Simulation summary

## alpha-Al$_{2}$O$_{3}$ in R-3c, no. 167, pair made of substitutional Zr on the Al site and substitutional Zn on the Al site, charge +1, spin 1/2, about C1 symmetry, nucleus: Al with 6 O at 1.82 to 2.00 Å, 1.86 Å from the atom with the most spin
PBEsol on HSE06 geometries results
aluminum-27 nuclear quadrupole coupling eQV_zz/h: -3.16 MHz
net spin within the atom's Voronoi cell: -0.004 electrons

## wurtzite AlN, pair made of substitutional Ti on the Al site and substitutional Mg on the Al site, charge -1, spin 1/2, about Cs symmetry, nucleus: Al with 4 N at 1.85 to 1.90 Å, 3.18 Å from the atom with the most spin, mean of 2 alike
PBEsol on HSE06 geometries results
aluminum-27 nuclear quadrupole coupling eQV_zz/h: 2.16 MHz
net spin within the atom's Voronoi cell: 0.007 electrons